First-principles data

LiZnC12 (#191) / PBE / computed band gap: 0.00 eV
HfNbO4 (#166), (0001)-plane biaxial strain: -3% / PBE / computed band gap: 0.00 eV
EuPd2C2 (Fddd) / PBE+U / largest spin moment on one atom: 6.710 μB
ZnGeBr6, free-standing 2D crystal / PBEsol / ionization energy: 6.98 eV
δ′-niobium(III) nitride, atoms initially in the NiAs-type arrangement / SevenNet-l3i5 (machine-learned potential) / energy relative to the P63/mmc structure: 122.1 meV/atom
Al3InN4 (#221), uniaxial strain ε = -2% along [110] / PBEsol / computed band gap: 2.01 eV
SiGe (P2/c), +4.5% biaxial strain in the (001) plane, other dimensions held / PBE / density of states within about 0.2 eV of the Fermi level: 0.419 states/eV per atom / energy relative to the unstrained cell: 36.77 meV/atom / mean in-plane stress, positive in tension: 6.590 GPa
K2PO3F (Pnma), +1.2% uniaxial strain along [100] / r²SCAN / mean electron effective mass: 0.53 m_e